Task: estimate the r2SCAN, harmonic result for Ni3SiH (No. 167).
Answer: lowest zone-center optical phonon frequency from r2SCAN (imaginary modes shown as negative) -26 cm-1, maximum Γ-point phonon frequency ω_max (r²SCAN, no non-analytic term correction) 957 cm-1, lowest r2SCAN phonon frequency at zone-boundary points q = G/2 (negative if imaginary) -36 cm-1, most negative vibrational frequency with the r2SCAN meta-GGA (0 if all frequencies are real) -36 cm-1 and highest phonon frequency calculated with r2SCAN 957 cm-1

Q: What does r2SCAN+U give for V2SrO4 (No. 20)?
A: The total magnetic moment per atom is 0.00 Bohr magnetons per atom.

Task: estimate the r²SCAN result for Li2O2 (No. 189).
Answer: heat of formation -1.51 eV atom⁻¹
When Li2O2 (P63/mmc) is measured, the formation enthalpy is -151.9 kcal/mol (298 K).

Q: What does AMSET without the carriers' screening of phonons (r2SCAN's bands fitted to HSE06's, with spin-orbit coupling) give for Cu2SiTe3 (No. 62) (temperature: 900, bands: hse06, carriers: holes, doping: 19)?
A: The hole mobility at 900 K (AMSET) is 54 cm2/V·s, the hole mobility μh at 900 K along the second-highest-mobility axis (AMSET) is 51 cm2/V·s, the POP share of the total hole scattering rate at 900 K (pure crystal) is 84 %, the hole POP scattering rate at 900 K (undoped crystal) is 39.5 per ps, the hole mobility at p = 10¹⁹ cm⁻³ and 900 K (AMSET) is 38 cm2/V·s and the AMSET-predicted p-type electrical conductivity at a carrier density of 10¹⁹ cm⁻³ and T = 900 K is 62 S/cm.